Computed values

An O atom (bonded to 1 In, 1 Ga and 1 Zn; 3.57 Å from the defect) at an O vacancy holding one H (charge +1; as H on metal; the missing O was bonded to 1 In, 1 Ga and 2 Zn; nearest metals Ga at 1.9 Å, Zn at 2.3 Å, Zn at 2.4 Å, In at 2.5 Å and Zn at 3.2 Å) in a-InGaZnO4 was studied in r2SCAN (remark: not checked against measurements; a learned potential made the glass; without the cell's charged background, about 0.2 eV higher per unit of positive charge; with the core hole its sign may differ), where its initial-state O 1s binding-energy shift (relative to its element's mean in the defect-free film) equals -0.76 eV and its initial-state O 1s binding-energy shift (relative to the same atom without the defect) equals -0.06 eV.